Formula & Symmetry & Theory & Calculated band gap E$_{g}$ [eV] \\
\hline
monoclinic Ba$_{2}$(PO$_{4}$)I & P2$_{1}$/c, no. 14 & HSE06 hybrid DFT & 5.51 \\